We ran r²SCAN ΔSCF on r²SCAN+rVV10 geometries on a Co atom (bonded to 7 C) of intact adsorbed CoCp(CO)2 on fluorinated monoclinic HfO2(-111), with 18.3 F per nm² (coverage 0.76 per nm²) (remark: its lab check passed, but had no case like this; the surface is metastable, as it has a lower form; its calibration, in a metal, may not carry over; a bond of the surface opens; less sure for a transition metal in a compound) and found that its Co 2p3/2 core ionization energy (relative to the vacuum level of the surface with no adsorbate, calibrated using one experimental peak) is 786.90 eV.

When a surface Co atom (bonded to 9 Co, and to Cl of the adsorbate; level with the adsorbate-free surface's top heavy atom; one of 9 alike) beside the adsorbed product of the step MoCl3* → MoCl2* + Cl* (earlier: MoCl5 dissociates at its bond to Cl, then the fragment gives Cl to the face) on bare Co(0001) slab (coverage 1.19 per nm²) is calculated with PBEsol ΔSCF on r²SCAN+rVV10 geometries (remark: its lab check passed, but had no case like this; its calibration, in a metal, may not carry over; the product may have lower forms; about the mean of a spin-split line), the Co 2p3/2 binding energy (referenced to the Fermi level, calibrated to one measured line) is 778.11 eV.

We ran r²SCAN ΔSCF on r²SCAN+rVV10 geometries on a Co atom (in CoHS; bonded to S, and to 2 O of the surface) of the adsorbed product of the step O-Co(C5H5)* + H2S → O-Co(SH)* + CpH (earlier: CoCp2 binds at O-H and loses Cp as CpH) on SiO2(101) (α-cristobalite, single SiOH: 4.9 nm⁻²) (coverage 0.61 per nm²) (remark: its lab check passed, but had no case like this; its calibration, in a metal, may not carry over; the product may have lower forms; less sure, as electrons probably drifted into a level that the hole pulls down; about the mean of a spin-split line; functionals disagree widely; less sure for a transition metal in a compound) and found that its Co 2p3/2 core ionization energy (relative to the vacuum level of the surface with no adsorbate, calibrated using one experimental peak) is 787.10 eV.